Computed values

We ran r²SCAN on a free-standing 2D crystal of AlGaS3 and found that its E_vac − E_VBM is 7.1 eV.

When the (100) surface of CuHg2BS4 [I-4] (13.6 Å film) is calculated with r²SCAN, the E_vac − E_VBM is 5.8 eV.

We ran HSE on a (110) slab of AtPZn2 [I-42d] (6.3 Å thick layer) and found that its E_vac − E_VBM is 6.5 eV.

We ran DFT-LDA on a substitutional sulfur impurity at the bromine site (next to 2 Ca and 1 Mn) in a sheet of Br6Ca2Mn (substitution level 1/18) and found that its E_vac − E_VBM is 6.8 eV.

When a sheet of UO2F2 is calculated with PBEsol+U, the E_vac − E_VBM is 9.3 eV.

When a (001) slab of Se3TaTl [Pnma] (7.4 Å thick layer) is calculated with r2SCAN+D3(BJ)-ATM, the E_vac − E_VBM is 5.3 eV.

We ran DFT-LDA on a (010) slab of F8Ga2Ti [C2/m] (10.3 Å thick layer) and found that its E_vac − E_VBM is 6.9 eV.

When a (100)-cut slab of F6K2NaSc (thickness ~12 Å, H replacing the outermost F atoms) is calculated with HISS, the E_vac − E_VBM is 5.8 eV.